DFT results

Sr₂AgCuS₂F₂ (space group P4̄m2, tetragonal) was studied in optB88-vdW, where its hole effective mass (harmonic mean over directions) equals 0.956 m₀.